Calculated properties

We ran ωB97X-D3(BJ) on gaseous MgH(NEt2) (name: (diethylamido)hydridomagnesium) and found that its zero-point energy is 3.903 eV.
When gaseous NbHEt4 (name: tetraethylhydridoniobium) is calculated with ωB97X-D3(BJ), the zero-point energy is 7.263 eV.
We ran ωB97X-D3(BJ) on gaseous MgPhCl (name: chloro(phenyl)magnesium) and found that its zero-point energy is 2.509 eV.
When gaseous GeMe3(dmp)⁺ (doublet, rearranged, cation of: (3-dimethylaminopropyl)trimethylgermane) is calculated with ωB97X-D3(BJ), the zero-point energy is 7.603 eV.
We ran ωB97X-D3(BJ) on gaseous BMe2(CH2Ph) (name: (benzyl)dimethylborane) and found that its zero-point energy is 5.355 eV.
We ran ωB97X-D3(BJ) on gaseous Fe(acac)3⁺ (triplet, cation of: tris(acetylacetonato)iron) (remark: a ground state's spin is unsure) and found that its zero-point energy is 9.362 eV.
When gaseous Zr(NMe2)3(OSiH3)⁻ (doublet, anion of: tris(dimethylamido)(siloxo)zirconium) is calculated with ωB97X-D3(BJ) (remark: the ion is at best metastable), the zero-point energy is 7.362 eV.
When gaseous Mg(OH)(acac) (name: (acetylacetonato)(hydroxo)magnesium) is calculated with ωB97X-D3(BJ), the zero-point energy is 3.430 eV.
We ran ωB97X-D3(BJ) on gaseous SbH2(OSiMe3)⁻ (doublet, anion of: dihydrido(trimethylsiloxo)antimony) and found that its zero-point energy is 3.431 eV.
When gaseous IrCp(vtms)⁻ (doublet, rearranged, anion of: (cyclopentadienyl)(vinyltrimethylsilane)iridium) is calculated with ωB97X-D3(BJ), the zero-point energy is 6.448 eV.
We ran ωB97X-D3(BJ) on gaseous Co(acac)(C4H6)⁺ (quartet, cation of: (acetylacetonato)(butadiene)cobalt) (remark: a ground state's spin is unsure) and found that its zero-point energy is 5.486 eV.
When gaseous TeH(NEt2)⁺ (doublet, cation of: (diethylamido)hydridotellurium) is calculated with ωB97X-D3(BJ) (remark: the ion is at best metastable), the zero-point energy is 4.001 eV.
We ran ωB97X-D3(BJ) on gaseous TiCl3(hfac)⁻ (doublet, anion of: trichloro(hexafluoroacetylacetonato)titanium) and found that its zero-point energy is 1.933 eV.
When gaseous WOCl4(thf)⁺ (doublet, cation of: tetrachlorooxo(tetrahydrofuran)tungsten) is calculated with ωB97X-D3(BJ), the zero-point energy is 3.528 eV.
When gaseous Y(OAc)3⁻ (doublet, anion of: tris(acetato)yttrium) is calculated with ωB97X-D3(BJ) (remark: the ion is at best metastable), the zero-point energy is 4.174 eV.